Q: What does DFT-r2SCAN give for orthorhombic Mo2N (Pmmn)?
A: The E_form is -0.36 eV/atom.
As measured, Mo2N (phase not stated) has a formation enthalpy of -0.2819 eV/atom (298 K).

Task: estimate the DFT-r2SCAN result for Mg2Cd3ZnO6 (C2).
Answer: electron effective mass m* 0.31 m_0

Q: What does DFT-r2SCAN give for YTaN2 (R-3m)?
A: The E_form is -1.56 eV/atom.

Q: What does DFT-HSE06 give for orthorhombic EuMg2Au (Cmcm) (remark: without LO-TO splitting)?
A: The highest optical phonon frequency at Γ is 227 cm-1.

Q: What does DFT-r2SCAN give for rhombohedral Pb4CdS3Se2 (R3m) (remark: doubtful)?
A: The electron effective mass m* is 0.18 m_0.

Task: estimate the DFT-PBEsol result for cubic LiTiPtIn (F-43m).
Answer: directionally averaged hole effective mass (harmonic mean) 1.042 m_0, arithmetic mean of the Voigt and Reuss shear moduli 64.51 GPa, Young's modulus (Voigt–Reuss–Hill average) 167.1 GPa, single-crystal elastic constant C11 183.1 GPa and single-crystal elastic constant C12 112.5 GPa

Task: estimate the DFT-PBEsol result for triclinic ZnC4H4SeS3 (P1).
Answer: lattice parameter a 5.740 Å, lattice constant b 5.913 Å, density 2.225 g/cc, average distance from each atom to its closest neighbor 1.449 Å, shortest Zn–neighbor distance in the first coordination shell 2.310 Å and longest center-to-vertex distance in the Zn coordination polyhedron 2.427 Å

Q: What does DFT-r2SCAN give for cubic ScRhS (F-43m)?
A: The highest Γ-point phonon frequency of the simulation cell is 294.1 cm-1.

Q: What does DFT-r2SCAN give for orthorhombic Si7C (Amm2) (remark: without LO-TO splitting)?
A: The highest optical phonon frequency at Γ is 628 cm-1.

Q: What does RPA@r2SCAN give for orthorhombic ordered NbMo0.5W0.5 (Imm2)?
A: The mixing enthalpy with respect to Fd-3m NbW and Fd-3m NbMo is -0.120 meV per atom.

Q: What does DFT-PBEsol give for monoclinic Rb2HfBr4I2 (C2/m)?
A: The cell volume per atom is 36.4 A^3/atom.

Task: estimate the PET-MAD-S 1.6 (machine-learned potential) result for hexagonal Zr3Cu4Ge2 (P-62m).
Answer: cell volume per atom 15.8 A^3/atom